DFT results

According to EAM (force field), orthorhombic TiNi2Cu (Pmmn, No. 59) has a volume of 12.6 Å³/atom.
According to MACE-MPA-0 (machine-learned potential), WCoPt2 (I4/mmm) has a formation energy of -0.21 eV/atom.
According to r2SCAN+rVV10, the tetragonal CsNaSb (100) surface (I4/mmm, No. 139) (10.9 Å slab) has a work function of 2.52 eV.
At the DFT-HSE06 level, N substituting for O (site 4 of 4) in MgMn4O8 (C2) (1 in 16) shows a calculated widest gap near the Fermi level of 1.750 eV, a calculated gap between filled and empty levels of 1.750 eV, a net spin moment of the cell of 1 μB and a largest spin moment on one atom of 3.695 μB.
According to DFT-r2SCAN, orthorhombic SnCSi6 (I212121, No. 24) has a volume of 18.4 Å³/atom.
According to r2SCAN+SOC, the trigonal Zn2InSb2 (11-20) surface (P-3m1, No. 164) (6.5 Å slab) (remark: doubtful: it includes the strain energy of another functional's geometry) has a surface energy of 0.47 J/m2.
At the PET-OMat-S (machine-learned potential) level, the tetragonal Ca2Rh (101) surface (I4/mcm, No. 140) (9.2 Å slab) shows a surface energy of 0.60 J/m2.
According to DFT-r2SCAN, HfZrTi2C2N2 (C2/m) has a density of states within about 0.4 eV of the Fermi level of 0.319 states/eV per atom and an energy of mixing from HfTi3C2N2 and HfZr3C2N2 in the R-3m structure of 39.65 meV/atom.
At the MACE-MPA-0 (machine-learned potential) level, a neutral Sn vacancy (V_{Sn}) (site 2 of 2) in tetragonal La12InSn3 (P4/mmm, No. 123) (32-atom supercell, elemental reference states) shows a formation energy of 3.38 eV.
At the DFT-PBEsol level, LaBi3 (I4/mmm) shows a density of states within about 0.2 eV of the Fermi level of 0.699 states/eV per atom and a mean Fermi velocity of 6.649 10⁵ m/s.
At the DFT-HSE06 level, a neutral Bi-on-Cd antisite defect (Bi_{Cd}) (next to 6 S) in monoclinic CdBiS2Cl (C2/m, No. 12) (calculated in a cell of 30 atoms) (remark: doubtful) shows a net spin moment of the cell of 1 μB.
According to DFT-HSE06, Tl substituting for In in HInO2 (P213) (1 in 8) has a substitution energy of 2.66 eV.